crystal & space group & theory & B$_0$ [GPa] \\
\hline
ScLuO3 & P-6m2 & SevenNet-l3i5 (machine-learned potential) & 138 \\